Simulation summary

When ordered K0.5Li0.5TaO3 [R3] is calculated with MACE-MPA-0 (machine-learned potential), the E_form is -2.80 eV atom⁻¹.